crystal & symmetry & system & functional & remark & result \\
\hline
LaAl & Cmcm & r2SCAN-optimized geometry, lattice parameters a > b > c & HSE & - & ballistic conductance per area (across the (111) plane) 0.201 ×10¹⁵ S/m² \\
TaRh2 & Pnma & r2SCAN structure, axes b < a < c & GGA-PBEsol & - & ballistic conductance per area (across the (111) plane) 0.310 ×10¹⁵ S/m² \\
Li2In & Cmcm & r2SCAN structure, axes c < a < b & HSE & - & ballistic conductance per area (across the (001) plane) 0.553 ×10¹⁵ S/m²; ballistic conductance per area (across the (100) plane) 0.458 ×10¹⁵ S/m²; ballistic conductance per area (across the (010) plane) 0.344 ×10¹⁵ S/m²; ballistic conductance per area (across the (110) plane) 0.450 ×10¹⁵ S/m²; ballistic conductance per area (across the (101) plane) 0.496 ×10¹⁵ S/m²; ballistic conductance per area (across the (011) plane) 0.541 ×10¹⁵ S/m² \\
fcc Ir & Fm-3m & - & TASK & not checked against measurements & ballistic conductance per area (across the (001) plane) 2.04 ×10¹⁵ S/m²; ballistic conductance per area (across the (110) plane) 2.03 ×10¹⁵ S/m²; ballistic conductance per area (across the (111) plane) 1.90 ×10¹⁵ S/m²; ballistic conductance per area (mean over all planes) 2.02 ×10¹⁵ S/m² \\
HfAs2 & Pnma & r2SCAN structure, axes b < a < c & r2SCAN with spin–orbit coupling & - & ballistic conductance per area (across the (111) plane) 0.0742 ×10¹⁵ S/m² \\
CrB-type CaSi & Cmcm & - & r²SCAN & not checked against measurements & ballistic conductance per area (across the (111) plane) 0.273 ×10¹⁵ S/m²; ballistic conductance per area (mean over all planes) 0.242 ×10¹⁵ S/m² \\
Ta6Ga5 & P63/mmc & r²SCAN geometry & r²SCAN & - & ballistic conductance per area (across the (0001) plane) 0.386 ×10¹⁵ S/m²; ballistic conductance per area (across the (10-10) plane) 0.323 ×10¹⁵ S/m²; ballistic conductance per area (across the (11-20) plane) 0.323 ×10¹⁵ S/m²; ballistic conductance per area (across the (10-11) plane) 0.378 ×10¹⁵ S/m² \\
SrAg2Ge2 & I4/mmm & r²SCAN geometry & GGA-PBEsol & - & ballistic conductance per area (across the (001) plane) 0.580 ×10¹⁵ S/m²; ballistic conductance per area (across the (100) plane) 0.427 ×10¹⁵ S/m²; ballistic conductance per area (across the (110) plane) 0.432 ×10¹⁵ S/m²; ballistic conductance per area (across the (101) plane) 0.455 ×10¹⁵ S/m²; ballistic conductance per area (across the (111) plane) 0.442 ×10¹⁵ S/m² \\
TaIrSi & Pnma & structure optimized with r2SCAN, axes chosen so that c > a > b & LAK & - & ballistic conductance per area (across the (111) plane) 0.170 ×10¹⁵ S/m² \\
ZrPdGe & Pnma & structure optimized with r2SCAN, axes chosen so that c > a > b & LAK & its Fermi surface is small, so slight doping could change this greatly & ballistic conductance per area (across the (111) plane) 0.0453 ×10¹⁵ S/m² \\
AuCd3 & P63cm & r²SCAN geometry & GGA-PBEsol & - & ballistic conductance per area (across the (0001) plane) 0.420 ×10¹⁵ S/m²; ballistic conductance per area (across the (10-10) plane) 0.481 ×10¹⁵ S/m²; ballistic conductance per area (across the (11-20) plane) 0.496 ×10¹⁵ S/m²; ballistic conductance per area (across the (10-11) plane) 0.482 ×10¹⁵ S/m² \\
Rh & Fm-3m & - & r2SCAN (VASP) & not checked against measurements & ballistic conductance per area (across the (001) plane) 2.35 ×10¹⁵ S/m²; ballistic conductance per area (across the (110) plane) 2.30 ×10¹⁵ S/m²; ballistic conductance per area (across the (111) plane) 2.19 ×10¹⁵ S/m²; ballistic conductance per area (mean over all planes) 2.30 ×10¹⁵ S/m² \\
La2Zn17 & R-3m & r²SCAN geometry & HSE & - & ballistic conductance per area (across the (0001) plane) 0.355 ×10¹⁵ S/m²; ballistic conductance per area (across the (10-10) plane) 0.341 ×10¹⁵ S/m²; ballistic conductance per area (across the (11-20) plane) 0.335 ×10¹⁵ S/m²; ballistic conductance per area (across the (10-11) plane) 0.344 ×10¹⁵ S/m² \\
B2 PdBe & - & - & RPBE & not checked against measurements; the lattice has imaginary phonons at 295 K in one or more functionals & ballistic conductance per area (across the (001) plane) 0.917 ×10¹⁵ S/m²; ballistic conductance per area (across the (110) plane) 0.918 ×10¹⁵ S/m²; ballistic conductance per area (across the (111) plane) 0.956 ×10¹⁵ S/m²; ballistic conductance per area (mean over all planes) 0.933 ×10¹⁵ S/m² \\
Sc9Ni5Ge8 & Immm & r2SCAN-relaxed structure, a < b < c & r²SCAN & - & ballistic conductance per area (across the (001) plane) 0.149 ×10¹⁵ S/m²; ballistic conductance per area (across the (100) plane) 0.421 ×10¹⁵ S/m²; ballistic conductance per area (across the (010) plane) 0.227 ×10¹⁵ S/m²; ballistic conductance per area (across the (110) plane) 0.397 ×10¹⁵ S/m²; ballistic conductance per area (across the (101) plane) 0.415 ×10¹⁵ S/m²; ballistic conductance per area (across the (011) plane) 0.222 ×10¹⁵ S/m² \\
Fe3Al2Si4 & Cmcm & r²SCAN geometry, a < c < b setting & HSE & - & ballistic conductance per area (across the (111) plane) 0.491 ×10¹⁵ S/m² \\